According to r2SCAN, tetragonal In4N2PAs in P-42m, tetragonal (remark: without LO-TO splitting) has a highest zone-center phonon frequency of 449 cm-1.

At the r2SCAN level, tetragonal CsLi2F3 in I4/mmm, tetragonal (remark: without LO-TO splitting) shows a highest zone-center phonon frequency of 436 cm-1.